Calculated properties

[ωB97M-V//r²SCAN+rVV10] fluorine-terminated m-HfO2(-111) with a F surface density of 18.3 nm⁻², reaction HfCl3* + F* + HCl(g) → HfCl4* + HF(g) at a top Hf atom (originally bonded to already come out onto the surface, 6.3 Å from its site, and has 6 F), after surface restructuring, in a cell of 1.31 nm² (remark: not checked against measurements; a state may be metastable; includes a rearrangement of the surface; the surface has many rebuilt forms, and lower ones may exist; the surface is metastable, as it has a lower form): reaction energy of the ligand's uptake = 0.51 eV
[optB88-vdW//rev-vdW-DF2] SiBrN(CH3)2* → N(CH3)2* + SiBr* on Si-terminated Mo3Si(110) (remark: the same calculation in rev-vdW-DF2 missed its lab check): activation barrier from the adsorbed reactant = 0.81 eV
[PBE0-D3(BJ)] gaseous Mn(SiH3)(CO)5: dipole moment = 0.74 D, HOMO energy = -7.92 eV, calculated HOMO-LUMO gap = 6.70 eV, zero-point energy = 182.5 kJ/mol, standard entropy at 298 K = 500 J/(mol K), harmonic wavenumber of the strongest infrared band = 2117 cm-1
[r²SCAN-D4//ωB97X-D3(BJ)] electron-impact dissociative attachment of RuClBr gas forming RuBr and Cl⁻ (remark: not checked against measurements): thermochemical threshold energy at 0 K = 0.57 eV
[r2SCAN] Si2N2O [Cmc21], vacancy of N next to a vacancy of Si, in its lowest form at each charge (remark: not checked against measurements): relaxation volume (charge +1, Fermi level at the valence band top) = -17.3 Å³, relaxation volume (charge +1, Fermi level at the conduction band bottom) = -6.7 Å³
[r2SCAN] InP, arsenic incorporated on the indium sublattice (As_In), charge +2, atom: P with 1 As at 2.37 Å and 3 In at 2.65 Å, 2.4 Å from the defect: Bader charge of P (ground state) = -0.59 e, change in the Bader charge of P (from the perfect crystal) = 0.23 e
[r²SCAN+SOC] rock-salt NbC [Fm-3m] (remark: not checked against measurements): Fermi surface area summed over both spins = 42.7 Å⁻², mean Fermi velocity = 8.59 ×10⁵ m/s, density of states at the Fermi level = 0.350 states/(eV atom)
[PBEsol (partly with r²SCAN force constants) + T-matrix and Boltzmann transport] c-BP, tungsten incorporated on the boron sublattice (W_B), q = -1, without phonon-carrier scattering (remark: the same calculation in r2SCAN missed its lab check on dopants that give free carriers; from a small supercell, whose images affect the defect strongly): threshold defect concentration (lowering the lattice thermal conductivity at 300 K by 10%) = 9.4e+17 cm⁻³, threshold defect concentration (lowering the lattice thermal conductivity at 300 K by 50%) = 1.8e+19 cm⁻³
[HSE06 (partly with r²SCAN force constants) + T-matrix and Boltzmann transport] 4H-SiC [P63mc, hexagonal], vanadium incorporated on the silicon sublattice, polytype 4H, cubic (k) Si site, charge state +1, N_def = 1E20 cm^-3, direction-averaged, carrier scattering of phonons omitted (remark: the same calculation in r2SCAN missed its lab check on dopants that give free carriers; the defect's scattering is probably a little low; from a small supercell, whose images affect the defect strongly): lattice thermal conductivity at 300 K (with only the defect's force-constant change) = 345 W/(m K)
[PBEsol (partly with r²SCAN force constants) + T-matrix and Boltzmann transport] bixbyite In2O3, calcium incorporated on the indium sublattice (Ca_In), In site with C2 symmetry, charge state -1, free-carrier scattering neglected, defect concentration 1 × 10²⁰ cm⁻³ (remark: the same calculation in r2SCAN missed its lab check on dopants that give free carriers; the defect's scattering is probably a little low): mean phonon-defect scattering rate from the force-constant change alone (0.5 THz) = 0.0050 ns⁻¹, mean phonon-defect scattering rate from the force-constant change alone (1 THz) = 0.084 ns⁻¹, mean phonon-defect scattering rate from the force-constant change alone (1.5 THz) = 0.51 ns⁻¹, mean phonon-defect scattering rate from the force-constant change alone (2 THz) = 2.3 ns⁻¹, mean phonon-defect scattering rate from the force-constant change alone (3 THz) = 12 ns⁻¹, mean phonon-defect scattering rate from the force-constant change alone (4 THz) = 16 ns⁻¹
[r²SCAN on rescaled RPBE geometries] Fe [Im-3m, cubic], N–vacancy complex, ferromagnetic state (remark: not checked against measurements; this functional tends to overestimate metals' moments): log10 of the vacancies per host atom needed to trap half of the N (100 °C) = -5.4, log10 of the vacancies per host atom needed to trap half of the N (400 °C) = -3.1, log10 of the vacancies per host atom needed to trap half of the N (800 °C) = -2.0
[PBEsol] β′-AgZn [Pm-3m] (remark: not checked against measurements): ballistic conductance per area (across the (001) plane) = 0.936 ×10¹⁵ S/m², ballistic conductance per area (across the (110) plane) = 0.914 ×10¹⁵ S/m², ballistic conductance per area (across the (111) plane) = 0.966 ×10¹⁵ S/m², ballistic conductance per area (mean over all planes) = 0.935 ×10¹⁵ S/m²
[transition-state theory on ωB97M-V//PBE0-D3(BJ)] the gas-phase reaction Ni(dmap)2 + H2 → NiH(dmap) + Hdmap, dmap: 1-dimethylamino-2-propoxo (remark: not checked against measurements; the saddle lies below the separated products; unsure, as CCSD(T) disagrees; a ground state's spin is unsure; spin-contaminated; the products need a change of spin; oxidative addition wasn't searched): log10 of the rate per molecule in s⁻¹ under 100 Pa of the co-reactant (200 °C) = -10.0, log10 of the rate per molecule in s⁻¹ under 100 Pa of the co-reactant (300 °C) = -7.5, log10 of the rate per molecule in s⁻¹ under 100 Pa of the co-reactant (400 °C) = -5.7
[HSE06 + Boltzmann transport with a constant mean free path] Pd2LuGe [Pnma, orthorhombic], r2SCAN-optimized geometry, lattice parameters a > b > c (remark: not checked against measurements): transverse orbital magnetoresistance Δρ/ρ (averaged over three axes, with field times mean free path at 100 T nm) = 2.6 %, transverse orbital magnetoresistance Δρ/ρ (averaged over three axes, with field times mean free path at 1000 T nm) = 73 %, longitudinal orbital magnetoresistance Δρ/ρ (averaged over three axes, with field times mean free path at 100 T nm) = 1.3 %, longitudinal orbital magnetoresistance Δρ/ρ (averaged over three axes, with field times mean free path at 1000 T nm) = 22 %
[LAK on r²SCAN geometries] amorphous In-Ga-Zn-O (In:Ga:Zn = 3:1:2), O atom (neighbours Zn at 2.06 Å (which has 4 O), In at 2.09 Å (6 O), In at 2.12 Å (5 O); 2.38 Å from the defect) at interstitial H (charge 0; as H on metal; nearest metals Zn at 1.7 Å, Zn at 1.9 Å, Zn at 2.7 Å, In at 3.0 Å and Zn at 3.1 Å) (remark: a learned potential made the glass; the structure isn't a minimum in HSE06; this form is never the stable one in HSE06): net s spin on the atom (in its PAW sphere) = 0.007 electrons, net p spin on the atom (in its PAW sphere) = 0.118 electrons
[HSE06] AlN, calcium incorporated on the aluminum sublattice (Ca_Al), net spin moment: 2 μB for charge +1, 1 μB for charge 0 (remark: the carrier changes its orbital on the way; from an extrapolated curve; such barriers missed their lab check, and real ones can be far lower): classical capture barrier from the configuration-coordinate curves (hole capture at charge 0) = 0.02 eV